Computed values

Calculations on 2H-LiNbSe2 with DFT-HSE06 yield a computed lowest direct bandgap of 1.66 eV. With DFT-r2SCAN, we obtain for YCdGe (I4/mmm) a ρ of 6.78 g/cc, a formation energy with respect to competing phases of 15 meV/atom, a cohesive energy Ec of 3.69 eV atom⁻¹ and a density of states at the Fermi level of 0.25 per eV per atom.